DFT results

formula; symmetry; system; method; result
hexagonal Rh; P63/mmc; +1% biaxial strain parallel to (0001); GFN1-xTB (tight binding); "total energy per atom referenced to zero strain 3.337 meV atom⁻¹; mean in-plane normal stress in the tension-positive convention 2.609 GPa"
tetragonal GeO4Ti; I-4m2; -2% biaxial strain parallel to (001); r2SCAN meta-GGA; "total energy per atom referenced to zero strain 9.322 meV atom⁻¹; mean in-plane normal stress in the tension-positive convention -6.756 GPa"
rhombohedral BaBiO3; R-3; -1.6% uniaxial strain along [0001]; DFT (PBEsol); "total energy per atom referenced to zero strain 1.610 meV atom⁻¹; stress along the uniaxial loading direction (positive for tension) -2.031 GPa"
Al2B3N5; Imm2; +2% biaxial strain in the (001) plane; r2SCAN meta-GGA; "total energy per atom referenced to zero strain 9.509 meV atom⁻¹; mean in-plane normal stress in the tension-positive convention 10.17 GPa"
tetragonal FrHgLiS2; I-4m2; +2.25% shear, axes [110] and [001]; r2SCAN+D3(BJ); "total energy per atom referenced to zero strain 0.688 meV atom⁻¹; shear component of the stress tensor 0.377 GPa"
trigonal Ga2In2NSb3; P3m1; +3.6% shear, axes [11-20] and [0001]; PET-MAD-S 1.6 (machine-learned potential); "total energy per atom referenced to zero strain 2.402 meV atom⁻¹; shear component of the stress tensor 0.806 GPa"
hexagonal LuNaO2; P63/mmc; +2% uniaxial deformation along [1-100], cell otherwise fixed; DFT (PBEsol); "total energy per atom referenced to zero strain 3.852 meV atom⁻¹; stress along the uniaxial loading direction (positive for tension) 4.616 GPa"
monoclinic BiFO2Pb; P21/m; ε_[001] = +1.5%, uniaxial; DFT (PBEsol); "total energy per atom referenced to zero strain 0.442 meV atom⁻¹; stress along the uniaxial loading direction (positive for tension) 0.495 GPa"